Simulation summary

Compound & Space group & Method & States at the Fermi level [per eV per atom] \\
\hline
Sc2IrSi2 & P4/mbm & r2SCAN & 0.57 \\
BaAg$_{2}$Al$_{4}$ & Cmmm, No. 65 & r2SCAN & 0.38 \\
Sr$_{3}$Rh$_{2}$Sn$_{7}$ & Cmmm, No. 65 & r2SCAN & 0.51 \\
TaCoB & P2$_{1}$/m, No. 11 & r2SCAN & 0.36 \\
YAlSi & P$\bar{6}$m2, No. 187 & r2SCAN & 0.12 \\
TiV$_{12}$Mo$_{6}$ & P$\bar{1}$, No. 2 & r2SCAN & 1.05 \\
HfNTe & Pmmn, No. 59 & r²SCAN+rVV10 & 0.28 \\
Zn$_{6}$As$_{5}$ & R$\bar{3}$c, No. 167 & r2SCAN & 0.39 \\